According to HSE06-D3(BJ)//r2SCAN+rVV10, the reaction O-H* + Ti(NMe2)4 → O-Ti(NMe2)3* + HNMe2 (Ti(NMe2)4 = tetrakis(dimethylamido)titanium) at a full inhibitor layer of bis(dimethylamino)dimethylsilane (bound by SiMe2(NMe2)2 + H* → SiC4H12N* + C2H7N; 2.1 per nm²), less one molecule per cell, on a-SiO₂ (4.1 OH/nm²) (cell footprint 1.45 nm²) (remark: not checked against measurements; one patch of a glass that a learned potential made; the reference layer relaxed to a lower form; the slab has a lower form) has a ΔETS (vs. separated reactants) of -0.71 eV, an activation energy Ea referenced to the adsorbed state of 0.11 eV, a shift of the transition-state energy by the inhibitor, inhibited less uninhibited surface, each at its best site of 0.63 eV, a ΔEr for forming the adsorbed products from the non-interacting reactants of -1.50 eV and a reaction energy between isolated reactants and isolated products of -1.36 eV.